formula	symmetry	observed	theory	remark	result
diiron trioxide	C2, no. 5	Fe2O3 (α, corundum, R-3c): ordered moment = 5 μB (for Fe, approximate, neutron diffraction); Fe2O3 (γ, cubic spinel structure, Fd-3m): saturation magnetisation = 0.503 T (powder)	r²SCAN+U	-	maximum atomic magnetic moment μ_max 3.96 Bohr magnetons; μ_0M_s 0.32 T; FM stabilisation energy against the most favourable competing order -224 meV per magnetic atom
MnRh2S4	Fd-3m	-	DFT (r2SCAN)	-	maximum atomic magnetic moment μ_max 4.04 Bohr magnetons; μ_0M_s 0.00 T; FM stabilisation energy against the most favourable competing order -66 meV per magnetic atom
ZrFeOF₅	Cmc2₁, no. 36	-	DFT (PBE)	-	maximum atomic magnetic moment μ_max 3.23 Bohr magnetons; μ_0M_s 0.00 T; FM stabilisation energy against the most favourable competing order -491 meV per magnetic atom
EuPd2Ga	Cmcm	-	DFT (r2SCAN)	the magnetic order is undecided	maximum atomic magnetic moment μ_max 6.74 Bohr magnetons; μ_0M_s 1.04 T; magnitude of the spin polarization at the Fermi level 43 %; FM stabilisation energy against the most favourable competing order 2 meV per magnetic atom